First-principles data

crystal	space group	system	method	remark	result
Pt-Co-Rh-Al compound PtCo₂Rh₃Al₆	Cmmm	-	hybrid DFT (HSE06)	doubtful: it includes the strain energy of another functional's geometry	energy of mixing from PtCo5Al6 and PtRh5Al6 in the Cmmm structure -16.90 meV/atom
lithium yttrium arsenide Li₃YAs₂	-	slab cut parallel to the (101̄0) plane, about 11 Å thick (on the ordered crystal's own axes), with Ag for the outermost Li	DFT-PBEsol	-	electron affinity 4.78 eV